Simulation summary

layered hexagonal (held flat) GaN with Ca on 8.33% of the cation sites and Si on 8.33% of the cation sites, clamped to the wurtzite phase's (0001) plane at +2% biaxial strain, one quasi-random Ga40Ca4Si4N48 cell
functional: r2SCAN+rVV10
cell volume normalized per cation site: 22.20 Å^3
unit-cell c/a ratio: 1.473
(σ_xx + σ_yy)/2 with z along the plane normal, tensile positive: -10.2 GPa

vacancy-compensated Sr-doped Pca2₁ Hf0.5Zr0.5O2, Sr on 3.12% of cation sites and vacancies on 1.56% of O sites, (111) film biaxially strained by -3%, one Zr16Hf15SrO63 SQS, P reversal in 32 f.u., lowest path found, path unconstrained
functional: r2SCAN+rVV10
transition-state cell volume normalised by the number of cation sites: 32.67 Å^3
calculated energy band gap (at the transition state): 4.13 eV